RaNa4P2 [R-3m, rhombohedral]
functional: PBEsol
lowest q = 0 optical phonon frequency ν_opt (minus sign if imaginary): 57.11 1/cm